formula; symmetry; case; method; remark; result; experiment
tetragonal PtPd4Cu4 (110); I4/mmm, No. 139; 11.4 Å film; DFT-LDA; doubtful: it includes the strain energy of another functional's geometry; surface energy 2.18 J/m²; -
tetragonal BeCd4S5; I-4, No. 82; -; HSE06 hybrid DFT; -; calculated band gap 2.61 eV; -
Mn2CoO6; -; iron replacing manganese in a sheet, 16.7% Fe; DFT (PBEsol); not the ground state; "height between the outermost atoms 1.925 Å; mean distance from the doped site to its 6 nearest neighbours 1.859 Å; change in area per atom -0.123 %"; -
monoclinic Ca5MnP4 (010); Cm, No. 8; 4.0 Å film; r2SCAN meta-GGA; not the ground state; "mean distance to the nearest neighbour 2.597 Å; distance between the film's outermost nuclei 4.739 Å; shortest distance between two atoms 2.385 Å"; -
Pt3PdSe8; R-3m; sheet, 2 layers; rVV10; -; ionization potential 5.36 eV; -
CdZn3S3Te; Cm; neutral Te interstitial, 32-atom cell, from the pure elements; DFT (PBEsol); -; formation energy 1.98 eV; -
orthorhombic CoNi3Cu2 (100); Pmn21, No. 31; 6.2 Å film; DFT (PBEsol); -; "mean distance to the nearest neighbour 2.374 Å; distance between the film's outermost nuclei 4.917 Å; shortest distance between two atoms 2.299 Å"; -
NbIrNi4; F-43m; neutral Ni vacancy, 24-atom cell, from the pure elements; rVV10; doubtful: it includes the strain energy of another functional's geometry; formation energy 0.74 eV; -
Ca2LaGa6; P-31m; neutral Ca vacancy, 54-atom cell; DFT (PBEsol); doubtful: the cells may differ in a second way, such as a distortion that only some of them made, so their differences needn't come from the stated change; density of states within about 0.4 eV of the Fermi level 0.511 states/eV per atom; -
Hg2SeTe; R3m; Ag substituting for Hg (next to 4 Te), 1 in 16; r2SCAN meta-GGA; -; substitution energy 0.38 eV; -
rhombohedral TiNbC (11-20); R3m, No. 160; 7.7 Å film; DFT (PBEsol); -; calculated band gap 0.00 eV; -
GaAl3P3As; -; (11-20) film, about 10 Å thick (on the ordered crystal's own axes), with N for the outermost As; optPBE-vdW; -; ionization potential 5.75 eV; -
monoclinic Ag2BC11F10; Cm, No. 8; close pair; r2SCAN+D3(BJ); doubtful: the reference from which the result counts may be unsound; interaction energy of the pair (negative for attraction) -2.038 eV; -
cubic MoNi3; Pm-3n, No. 223; neutral molybdenum antisite on the nickel site, 32-atom cell, Ni-rich; PET-OMat-S (machine-learned potential); -; formation energy 1.38 eV; -
Sr2MgSn; Fm-3m; (110) surface, 8.5 Å film; DFT (PBEsol); doubtful; work function 3.18 eV; -
HfIr6Ga5; Immm; -; r2SCAN meta-GGA; -; density of states within about 0.4 eV of the Fermi level 0.273 states/eV per atom; -
hexagonal CaScB4 (11-20); P6/mmm, No. 191; 9.5 Å film; HSE06 hybrid DFT; doubtful: it includes the strain energy of another functional's geometry; surface energy 2.18 J/m²; -
LaTlI; -; radium replacing lanthanum in a sheet, 1 in 8; HSE06 hybrid DFT; -; work function 4.43 eV; -
rhodochrosite (MnCO3); R-3c; -; r2SCAN+rVV10; -; largest spin moment on one atom 4.561 μB; ordered moment 5 μB (calcite, for Mn)
rhombohedral Ga4Al2N3P3; R3, No. 146; arsenic replacing nitrogen, 1 in 6; r2SCAN meta-GGA; -; "lattice constant a 6.168 Å; lattice constant c 17.68 Å; mean distance from the doped site to its 4 nearest neighbours 2.438 Å; change in volume per atom 5.688 %"; -
Sc5PtNi4; P4/mmm; -; MACE-MPA-0 (machine-learned potential); without LO-TO splitting; highest zone-center phonon frequency 232 cm⁻¹; -
orthorhombic MgRh2Si (001); Cmcm, No. 63; 14.0 Å film; HISS; -; work function 3.84 eV; -
monoclinic Sc2CrF8 (110); C2/m, No. 12; 15.3 Å film; PBEsol+U; doubtful: it includes the strain energy of another functional's geometry; surface energy 0.65 J/m²; -
monoclinic TiNbSi4 (110); C2/m, No. 12; 10.2 Å film; MACE-MPA-0 (machine-learned potential); -; surface energy 2.00 J/m²; -
trigonal Ba3Hf2VO9; P-3m1, No. 164; neutral vanadium interstitial, 30-atom cell; r2SCAN meta-GGA; -; "spin polarisation near the Fermi level 97.82 %; net spin moment of the cell 7 μB; largest spin moment on one atom 2.178 μB"; -
orthorhombic PdNiGeSi (100); Pmn21, No. 31; 6.7 Å film; DFT (PBEsol); -; density of states within about 0.2 eV of the Fermi level 0.411 states/eV per atom; -
monoclinic scandium(III) selenide (Sc2Se3); P21/m, No. 11; (100) slab, 13.0 Å film; revTPSS; doubtful: it includes the strain energy of another functional's geometry; surface energy 0.66 J/m²; -
Zr4MnRh3; P4/mmm; -; DFT (PBEsol); -; formation energy -0.61 eV per atom; -
monoclinic ordered Ge3.5Si1.5C2; Cm, No. 8; neutral germanium antisite on the silicon site (next to 3 Ge and 1 Si), 42-atom cell, from the pure elements; PET-OMAD-S (machine-learned potential); -; formation energy 0.17 eV; -
tetragonal ZrNi2Al5; I4/mmm, No. 139; hafnium replacing zirconium, 1 in 5; MS0; doubtful: it includes the strain energy of another functional's geometry; substitution energy 0.43 eV; -
ScTiPd2; P4/mmm; (110) surface, 8.9 Å film; SOGGA; -; work function 3.71 eV; -
monoclinic Hf2Ni3Cu4; C2/m, No. 12; -; r2SCAN meta-GGA; -; "lattice constant a 4.735 Å; lattice constant b 8.168 Å; lattice constant c 6.287 Å; density 11.17 g/cm³; mean distance to the nearest neighbour 2.485 Å; β of the conventional cell 105.7 °"; -